With r²SCAN+rVV10, we obtain for the band of the O-H stretch of hydrogen-bonded OH bonded to Hf and Si (one mode per cell) at the reacting site before the step O-HfI3* + H → O-HfI2* + HI (earlier: HfI4 binds at O-H and loses I as HI) on α-cristobalite SiO$_2$(101) slab bearing 4.9 single silanols (≡Si-OH) per square nanometer of surface (1.6 nm² supercell) (remark: not checked against measurements) an out-of-plane IR intensity per cell of 0.6 km/mol.
With DFT-PBEsol, we obtain for the band of the antisymmetric deformation of CH3 bonded to Si (mixed with the antisymmetric deformation of CH3 bonded to Ga; 2 modes per cell) at the reacting site after the step Ga(CH3)3(g) → Ga(CH3)2* + CH3* (at two bonded surface atoms (bare Si and bare Si)) on otherwise H-passivated (110) surface of Si (1.3 nm² supercell) (remark: not checked against measurements; the product may have lower forms; rough, from few k-points) an IR band intensity per simulation cell (sum over both field directions parallel to the surface) of 20 km/mol.
Calculations on the band of the Ru-C stretch of CH bonded to two C and Ru (mixed with the Ru-C stretch of C bonded to three C and Ru; one mode per cell) at the reacting site after the step N-H* + Ru(EtCp)(dmpd) → N-Ru(EtCp)* + Hdmpd (dmpd = 2,4-dimethylpentadienyl) on β-Si3N4(0001) with 6.0 NH2 and 6.0 NH per nm² (1.5 nm² cell) with DFT-PBEsol (remark: not checked against measurements; the product may have lower forms; less sure, as it couples to atoms that were held; rough, from few k-points) yield an IR band intensity per simulation cell (sum over both field directions parallel to the surface) of 2.3 km/mol.
With rev-vdW-DF2, we obtain for the band of the up-and-down vibration of H bonded to three Ru (one mode per cell) at the reacting site before the step Br* + H* → HBr (earlier: HBr dissociates at a bond to H) on clean Ru(0001) surface (1.0 nm² supercell) (remark: not checked against measurements) an out-of-plane IR intensity per cell of 0.2 km/mol.
Calculations on the band of the O-H stretch of hydrogen-bonded OH bonded to two Hf (one mode per cell) at the reacting site before the step O-H* + SiMe3(NMe2) → O-SiMe3* + HNMe2 on a-HfO$_2$ (6.7 OH/nm²) (1.2 nm² supercell) with r²SCAN+rVV10 (remark: not checked against measurements; one small patch, and a learned potential made the glass) yield an out-of-plane IR intensity per cell of 7.5 km/mol.